Computed values

At the r²SCAN level, the Co2CuNi(11-20) surface (P3m1, No. 156) (thickness t = 3.7 Å) shows a net moment of 1.20 μB/atom.

At the HISS level, the Fe2Pd5Pt2(010) surface (C2/m, No. 12) (thickness t = 3.8 Å) (remark: doubtful: the cells may be in different spin or electronic states, so their differences needn't come from the stated change) shows a net moment of 1.01 μB/atom.

At the PBEsol level, the Cu2O8Ru3(100) surface (C2/m, No. 12) (thickness t = 4.7 Å) shows a net moment of 0.07 μB/atom.

At the HISS level, the Ge4Ni3Pd4Ti(001) surface (P-42m, No. 111) (thickness t = 6.4 Å) shows a net moment of 0.15 μB/atom.

At the PBEsol+SOC level, a (0001) film of CoRu4 (thickness ≈ 11 Å, indexed as {111} in the underlying cubic cell, Fe substituted for the outermost Ru) (remark: doubtful) shows a net moment of 1.06 μB/atom.

According to HISS, the (101) surface of Ti5Zn4Al (P4/mmm) (8.3 Å film) has a net moment of 0.78 μB/atom.

At the r²SCAN level, the (11-20) surface of Gd2CCl (R-3m) (3.6 Å film) shows a net moment of 3.75 μB/atom.

At the PBEsol level, L12 GaPu3 (remark: not the ground state) shows a net moment of 4.04 μB/atom.

According to r²SCAN, GaMnNi6 (P-6m2, No. 187) has a net moment of 0.85 μB/atom.

According to r²SCAN, Ag3Ni4Ru (P1, No. 1) has a net moment of 0.56 μB/atom.

According to r²SCAN, TiVO4 (I-4m2) has a net moment of 0.17 μB/atom.

At the PBEsol level, the Ni3Pt(11-20) surface (R-3m, No. 166) (thickness t = 5.2 Å) shows a net moment of 0.62 μB/atom.

According to PBEsol, the (100) surface of TbAgTe2 (P-421m) (3.5 Å film) (remark: not the ground state) has a net moment of 1.47 μB/atom.

At the WC level, the Fe8Mn(100) surface (I4/mmm, No. 139) (thickness t = 8.4 Å) shows a net moment of 2.10 μB/atom.

At the PBEsol level, NiO3Y (Pnma, No. 62) shows a net moment of 0.16 μB/atom.

At the r²SCAN level, the HfNb2O8Ti(010) surface (Cmm2, No. 35) (thickness t = 10.1 Å) (remark: doubtful: the cells may differ in a second way, such as a distortion that only some of them made, so their differences needn't come from the stated change) shows a net moment of 0.11 μB/atom.

At the mBEEF level, the PuRu(110) surface (Pm-3m, No. 221) (thickness t = 4.7 Å) (remark: doubtful) shows a net moment of 2.22 μB/atom.

At the PBEsol level, CoNi (P2/m, No. 10) shows a net moment of 1.15 μB/atom. As measured, Co0.5Ni0.5 (alloy, fcc, Fm-3m) has a saturation moment per atom of 1.173 μB (298 K).

According to HSE06, the CaClFeO2(100) surface (C2/m, No. 12) (thickness t = 4.7 Å) (remark: not the ground state) has a net moment of 0.60 μB/atom.

According to HSE06, the O8Ti3V(001) surface (Immm, No. 71) (thickness t = 9.7 Å) has a net moment of 0.08 μB/atom.

According to LDA, the CoIr3(100) surface (I4/mmm, No. 139) (thickness t = 3.7 Å) has a net moment of 0.54 μB/atom.

According to LDA+SOC, the Al12Cr(001) surface (Im-3, No. 204) (thickness t = 7.5 Å) has a net moment of 0.06 μB/atom.

At the BEEF-vdW level, the CoCu4Pt(11-20) surface (P-3m1, No. 164) (thickness t = 7.8 Å) shows a net moment of 0.27 μB/atom.

At the r²SCAN level, the MnNi3(0001) surface (P63/mmc, No. 194) (thickness t = 8.1 Å) shows a net moment of 1.51 μB/atom.